DFT results

We ran LAK on r2SCAN geometries on an H atom (of a hydroxyl; nearest O at 1.002 and 1.51 Å; its O has In at 2.13 Å (which has 6 O), Zn at 2.29 Å (5 O), In at 2.35 Å (6 O)) at interstitial H (charge -1; as a hydroxyl; nearest metals Ga at 2.4 Å, Zn at 2.6 Å, Ga at 2.6 Å, In at 2.7 Å and In at 2.9 Å) in a-InGaZnO4 (cooling rate 3 K/ps) (remark: such values missed their lab check, which had only other elements; a learned potential made the glass; metals trap two of the electrons, and in HSE06 such forms are almost never as stable as charge +1; includes a lasting rearrangement of the glass) and found that its ²H QCC (C_Q) is 0.175 MHz and its EFG asymmetry parameter η is 0.05.